{"compound": "NaCaNi2Ti8N12", "space_group": "C2/m", "system": "(100) surface", "method": "learned potential, on a structure that it relaxed and DFT didn't", "E_ads(O) from an ML potential on its own relaxed geometry without DFT relaxation [eV]": 1.33}